ωB97X-D3(BJ) run on gaseous Ca(O2CH)⁻, singlet, anion of: (formato)calcium finished: Hirshfeld charge q(Ca) = -0.42 e, Hirshfeld charge on the formato ligand = -0.57 e